Simulation summary

At the an optimally tuned hybrid with spin-orbit coupling level, USb2O6 (C2/m) shows a calculated band gap of 3.49 eV.